Simulation summary

Cl18LuNb6 (R-3, no. 148), (01-12) surface, terminated by 2 Cl over Cl, from the bulk band edges by r2SCAN+rVV10 → electron affinity 5.1 eV
CdAl4O7 (C2/c), (111) surface, ending in O over Cd, Al and O, from the bulk band edges by DFT-r2SCAN → ionization potential 7.6 eV
ZnSn0.5Si0.5P2 (I-42d), random alloy by DFT-r2SCAN → formation energy -0.3 eV per atom
hexagonal lanthanum oxide, C substitutional on La (C_La) by DFT-HSE06 (remark: a lower state of C_La(+2) may be missing; C_La can rearrange into a lower defect; the host may rearrange around C_La(+3)) → transition level above valence band (+3/+2) 0.43 eV, transition level below conduction band (+3/+2) 4.87 eV
brannerite-type MgV2O6 (C2/m), V vacancy by DFT-HSE06 → transition level above valence band (+2/+1) 1.32 eV, transition level below conduction band (+2/+1) 2.84 eV, transition level above valence band (+1/0) 1.64 eV, transition level below conduction band (+1/0) 2.52 eV, transition level above valence band (0/-1) 1.94 eV, transition level below conduction band (0/-1) 2.22 eV
BaCaSn (Pnma), (100) surface, ending in Ba over Ca by DFT-r2SCAN → tensile surface stress averaged over directions 0.7 N/m
Cd2Se3TeZn2 (C2, no. 5), (11-1) surface, terminated by CdSe over ZnSe, from the bulk band edges by r2SCAN+rVV10 → electron affinity 4.5 eV
wurtzite boron arsenide, (10-10) surface, terminated by BAs over BAs, from the bulk band edges by DFT-HSE06 → electron affinity 3.1 eV
K2NiF4-type Ba2S4Zr, vacant Zr site (Va_Zr) by r2SCAN+rVV10 with HSE06 band edges (remark: The perfect crystal gains by a distortion that a defect or a carrier set off in another calculation, so it is probably unstable at 0 K, and these numbers are for the undistorted form) → transition level above valence band (+2/0) 1.08 eV, transition level below conduction band (+2/0) 0.27 eV
Ruddlesden-Popper Ba2ZrO4 (I4/mmm), N on O's site, site 4c at 0 0.5 0 by DFT-HSE06 → transition level above valence band (+3/+2) 0.98 eV, transition level below conduction band (+3/+2) 3.62 eV, transition level above valence band (+2/+1) 1.56 eV, transition level below conduction band (+2/+1) 3.04 eV, transition level above valence band (+1/0) 1.64 eV, transition level below conduction band (+1/0) 2.96 eV
CaGeMg (Pnma, no. 62), vacant Ge site (Va_Ge), growth conditions most conducive to defect formation by r2SCAN with HSE06 band edges (remark: further charges may be stable) → formation energy with Fermi level in mid gap 1.42 eV
thortveitite-type scandium pyrogermanate, hole trapped by its own lattice distortion by DFT-r2SCAN (remark: The perfect crystal gains by a distortion that a defect or a carrier set off in another calculation, so it is probably unstable at 0 K, and these numbers are for the undistorted form) → trapping energy 1.42 eV, level above valence band 3.13 eV, distortion energy 1.63 eV, hopping barrier 0.72 eV
Li2GeO3 (Cmc21), Cl on O's site, site 8b at 0.15 0.18 0.4, in the growth that favours it most by r2SCAN with HSE06 band edges → formation energy with Fermi level in mid gap 1.15 eV
NiCu0.25Mn0.75F6 (R-3, no. 148), random-alloy phase by r2SCAN+U → volume 11 Å³ per atom
GeO8Sn3 (Immm, no. 71), (011) surface, terminated by 2 O over SnGe, from the bulk band edges by DFT-HSE06 → ionization potential 9.2 eV
alumina (Al2O3) (Pna2_1, no. 33), Be substitutional on Al (Be_Al), position 4a, x/a = 0.18, y/b = 0.35, z/c = 0.2 by r2SCAN with HSE06 band edges (remark: further charges may be stable) → zero phonon line (electron capture at charge 0) 5.37 eV, relaxation energy (electron capture at charge 0) 1.40 eV, mean phonon energy (electron capture at charge 0) 80 meV, lower bound on the Huang Rhys factor (electron capture at charge 0) 17.5, classical barrier to nonradiative capture (electron capture at charge 0) 2.82 eV, emission peak if radiative (electron capture at charge 0) 3.97 eV
Al10B12Ba8O41 (P-1, no. 2), Mg substitutional on Al (Mg_Al), on the 2i (0.4, 0.37, 0.19) site by r2SCAN with HSE06 band edges (remark: further charges may be stable) → transition level above valence band (0/-1) 1.81 eV, transition level below conduction band (0/-1) 4.44 eV
CGaTi2 MAX phase (P6_3/mmc, no. 194) by DFT-r2SCAN → volume 14 Å³ per atom
Mg4Ag2In5 (P2/m), (001) surface, ending in half a plane of In over MgIn by DFT-r2SCAN → surface energy 0.7 J/m²
indium gallium zinc oxide (ZnInGaO4) (R3m, no. 160), Ti substitutional on In (Ti_In), growth conditions most conducive to defect formation by r2SCAN with HSE06 band edges (remark: further charges may be stable) → formation energy with Fermi level in mid gap -0.71 eV
In2P4Sr3 (Pnnm, no. 58), neutral vacant P site (Va_P), 4g (0.24, 0.57, 0), phosphorus-rich growth by r2SCAN+rVV10 → formation energy 2.2 eV
rock-salt SrSe (Fm-3m), interstitial Sr, in the growth that favours it most by r2SCAN+rVV10 with HSE06 band edges (remark: further charges may be stable) → formation energy with Fermi level in mid gap 2.07 eV
hafnium titanate (HfTiO4) (P-1, no. 2), (-111) surface, terminated by O over O and O, from the bulk band edges by DFT-r2SCAN → electron affinity 4.2 eV
Li2Mg2O12S3 (Pbcn, no. 60), vacant O site (Va_O), Wyckoff 8d, x = 0.18, y = 0.17, z = 0.74, optimal growth conditions for forming this defect by r2SCAN with HSE06 band edges (remark: further charges may be stable) → formation energy with Fermi level in mid gap 1.18 eV